Calculated properties

Crystal; Symmetry; Theory; Modulus of rigidity (G) [GPa]; Young's modulus (Y) [GPa]
InSeS; P2₁/c, No. 14; r²SCAN+rVV10; 18; 47